Computed values

According to PBEsol on HSE06 geometries, the point defect N$_\text{i}$ in wurtzite GaN (charge +1, spin 1, about Cs symmetry, nucleus: Ga with 4 N at 1.90 to 1.96 Å, 1.96 Å from the atom with the most spin, mean of 3 alike) has a ⁶⁹Ga nuclear quadrupole coupling eQV_zz/h of 44.2 MHz and a local spin population from Voronoi analysis of 0.039 electrons.